| Compound | Space group | Method | ρ [g/cc] | Mean distance to the closest neighbouring atom [angstrom] | Lattice parameter a [angstrom] | Lattice constant c [angstrom] | Average distance from the Sb site to the atoms in its nearest-neighbour shell [angstrom] | experimental value |
|---|---|---|---|---|---|---|---|---|
| ThSb2 | P4/nmm | DFT (r2SCAN) | 8.833 | 3.192 | 4.413 | 9.180 | 3.240 | a = 4.344, c = 9.154 Å (tetragonal) |